{"compound": "a-InGaZnO4", "system": "O atom (bonded to 2 Ga and 1 Zn; 3.06 Å from the defect) at interstitial H (charge -1; as H on metal; nearest metals Ga at 1.7 Å, Zn at 1.7 Å, Ga at 3.0 Å, In at 3.3 Å and Ga at 3.4 Å)", "method": "LAK on r2SCAN geometries", "remark": "such values missed their lab check; a learned potential made the glass; the structure isn't a minimum in HSE06; usually not the lowest form at this charge; the sign means little, as η is near 1", "¹⁷O quadrupole coupling C_Q (eQV_zz/h) [MHz]": -3.15}
{"compound": "amorphous indium gallium oxide with an atomic In:Ga ratio of 3:1", "system": "O atom (bonded to 2 In and 1 Ga at 1.85 to 2.18 Å), defect-free, quenched sample 1", "method": "HSE06 on r2SCAN geometries", "remark": "such values missed their lab check; a learned potential made the glass", "¹⁷O quadrupole coupling C_Q (eQV_zz/h) [MHz]": 5.74}
{"compound": "amorphous indium zinc oxide with an atomic In:Zn ratio of 1:3", "system": "O atom (bonded to 1 In and 3 Zn; 3.76 Å from the defect) at an O vacancy (charge +2; the missing O was bonded to 3 In and 1 Zn; nearest metals In at 2.0 Å, In at 2.2 Å, In at 2.6 Å, Zn at 2.8 Å and Zn at 2.9 Å)", "method": "r2SCAN", "remark": "such values missed their lab check; a learned potential made the glass; includes a lasting rearrangement of the glass", "¹⁷O quadrupole coupling C_Q (eQV_zz/h) [MHz]": -2.81, "EFG tensor asymmetry": 0.81}
{"compound": "amorphous In-Ga-Zn oxide (In:Ga:Zn = 3:1:2)", "system": "O atom (bonded to 4 In; 2.63 Å from the defect) at an O vacancy (charge 0; the missing O was bonded to 2 In and 1 Ga; nearest metals In at 1.5 Å, In at 1.6 Å, Ga at 2.9 Å, Ga at 3.1 Å and In at 3.4 Å)", "method": "r2SCAN", "remark": "such values missed their lab check; a learned potential made the glass; it may ionize in a larger cell; includes a lasting rearrangement of the glass", "¹⁷O quadrupole coupling C_Q (eQV_zz/h) [MHz]": -2.18, "EFG tensor asymmetry": 0.81}
{"compound": "amorphous In-Ga-Zn-O (In:Ga:Zn = 1:3:6)", "system": "O atom (bonded to 3 Ga; 2.87 Å from the defect) at an O vacancy holding two H (charge 0; as two H on metals; the missing O was bonded to 1 Ga and 3 Zn; nearest metals Ga at 1.9 Å, Zn at 2.0 Å, Zn at 2.0 Å, Zn at 2.3 Å and Ga at 3.4 Å)", "method": "r2SCAN", "remark": "such values missed their lab check; a learned potential made the glass", "¹⁷O quadrupole coupling C_Q (eQV_zz/h) [MHz]": 6.04, "EFG tensor asymmetry": 0.37}
{"compound": "amorphous In2O3", "system": "O atom (bonded to 4 In; 3.17 Å from the defect) (the lower in coupling of 2 such) at an O vacancy (charge +2; the missing O was bonded to 3 In; nearest metals In at 2.2 Å, In at 2.4 Å, In at 2.6 Å, In at 3.2 Å and In at 3.6 Å)", "method": "r2SCAN", "remark": "such values missed their lab check; a learned potential made the glass", "¹⁷O quadrupole coupling C_Q (eQV_zz/h) [MHz]": -3.24, "EFG tensor asymmetry": 0.73}
{"compound": "amorphous In-Ga-Zn-O (In:Ga:Zn = 4:1:1)", "system": "O atom (bonded to 3 In; 2.26 Å from the defect) at an O vacancy (charge +2; the missing O was bonded to 3 In and 1 Zn; nearest metals In at 2.4 Å, In at 2.4 Å, In at 2.5 Å, Zn at 2.5 Å and Zn at 3.2 Å)", "method": "HSE06 on r2SCAN geometries", "remark": "such values missed their lab check; a learned potential made the glass", "¹⁷O quadrupole coupling C_Q (eQV_zz/h) [MHz]": 4.70}
{"compound": "amorphous In-Ga-Zn-O (In:Ga:Zn = 5:1:6)", "system": "O atom (bonded to 1 In and 3 Zn; 2.77 Å from the defect) at interstitial H (charge -1; as a hydroxyl; nearest metals Zn at 2.4 Å, Zn at 2.5 Å, In at 2.7 Å, Zn at 2.9 Å and Zn at 3.3 Å)", "method": "HSE06 on r2SCAN geometries", "remark": "such values missed their lab check; a learned potential made the glass; it may ionize in a larger cell; metals trap two of the electrons, and in HSE06 such forms are almost never as stable as charge +1", "¹⁷O quadrupole coupling C_Q (eQV_zz/h) [MHz]": 1.54}
{"compound": "amorphous gallium zinc oxide with an atomic Ga:Zn ratio of 2:1", "system": "O atom (bonded to 2 Ga and 2 Zn at 1.90 to 2.19 Å), defect-free, quenched sample 1", "method": "r2SCAN", "remark": "such values missed their lab check; a learned potential made the glass", "¹⁷O quadrupole coupling C_Q (eQV_zz/h) [MHz]": -3.72, "EFG tensor asymmetry": 0.25}
{"compound": "amorphous In-Ga-Zn oxide (In:Ga:Zn = 2:1:2)", "system": "O atom (bonded to 3 In and 1 Zn; 2.96 Å from the defect) at interstitial H (charge -1; as H on metal; nearest metals In at 1.9 Å, In at 2.0 Å, Zn at 3.1 Å, Zn at 3.3 Å and Zn at 3.5 Å)", "method": "r2SCAN", "remark": "such values missed their lab check; a learned potential made the glass; usually not the lowest form at this charge; includes a lasting rearrangement of the glass; the sign means little, as η is near 1", "¹⁷O quadrupole coupling C_Q (eQV_zz/h) [MHz]": 2.91, "EFG tensor asymmetry": 0.92}
{"compound": "amorphous indium zinc oxide with an atomic In:Zn ratio of 1:1", "system": "O atom (bonded to 3 In and 1 Zn; 3.07 Å from the defect) at an O vacancy holding two H (charge +2; as one H on metal and a hydroxyl; the missing O was bonded to 4 In; nearest metals In at 2.0 Å, In at 2.1 Å, In at 2.4 Å, In at 2.6 Å and In at 3.5 Å)", "method": "LAK on r2SCAN geometries", "remark": "such values missed their lab check; a learned potential made the glass", "¹⁷O quadrupole coupling C_Q (eQV_zz/h) [MHz]": 2.70}
{"compound": "amorphous In-Ga-Zn oxide (In:Ga:Zn = 4:2:3)", "system": "O atom (bonded to 3 In and 1 Zn; 3.28 Å from the defect) at an O vacancy holding two H (charge +2; as one H on metal and a hydroxyl; the missing O was bonded to 4 In; nearest metals In at 2.1 Å, In at 2.3 Å, In at 2.6 Å, In at 2.6 Å and In at 3.3 Å)", "method": "HSE06 on r2SCAN geometries", "remark": "such values missed their lab check; a learned potential made the glass", "¹⁷O quadrupole coupling C_Q (eQV_zz/h) [MHz]": -2.97}
{"compound": "amorphous indium gallium oxide with an atomic In:Ga ratio of 1:1", "system": "O atom (bonded to 1 In and 2 Ga; 2.89 Å from the defect) at interstitial H (charge +1; as a hydroxyl; nearest metals In at 2.7 Å, Ga at 2.7 Å, In at 2.7 Å, Ga at 2.8 Å and In at 2.9 Å)", "method": "HSE06 on r2SCAN geometries", "remark": "such values missed their lab check; a learned potential made the glass; includes a lasting rearrangement of the glass", "¹⁷O quadrupole coupling C_Q (eQV_zz/h) [MHz]": 3.33}
{"compound": "amorphous In-Ga-Zn-O (In:Ga:Zn = 1:3:2)", "system": "O atom (bonded to 2 Ga and 1 Zn; 3.08 Å from the defect) at an O vacancy holding two H (charge +2; as one H on metal and a hydroxyl; the missing O was bonded to 2 In and 1 Ga; nearest metals Ga at 1.9 Å, In at 2.1 Å, In at 2.2 Å, Ga at 3.2 Å and Ga at 3.2 Å)", "method": "HSE06 on r2SCAN geometries", "remark": "such values missed their lab check; a learned potential made the glass", "¹⁷O quadrupole coupling C_Q (eQV_zz/h) [MHz]": 5.98}
{"compound": "amorphous In-Ga-Zn-O (In:Ga:Zn = 2:2:1)", "system": "O atom (bonded to 2 Ga and 2 Zn; 3.25 Å from the defect) at interstitial H (charge +1; as a hydroxyl; nearest metals Ga at 2.4 Å, Zn at 2.6 Å, In at 2.7 Å, Ga at 2.8 Å and In at 2.9 Å)", "method": "r2SCAN", "remark": "such values missed their lab check; a learned potential made the glass", "¹⁷O quadrupole coupling C_Q (eQV_zz/h) [MHz]": -2.60, "EFG tensor asymmetry": 0.85}
{"compound": "amorphous Ga2O3", "system": "O atom (bonded to 3 Ga; 3.11 Å from the defect) at an O vacancy (charge 0; the missing O was bonded to 3 Ga; nearest metals Ga at 1.1 Å, Ga at 1.7 Å, Ga at 2.6 Å, Ga at 3.1 Å and Ga at 3.5 Å)", "method": "LAK on r2SCAN geometries", "remark": "such values missed their lab check; a learned potential made the glass; the sign means little, as η is near 1", "¹⁷O quadrupole coupling C_Q (eQV_zz/h) [MHz]": 5.65}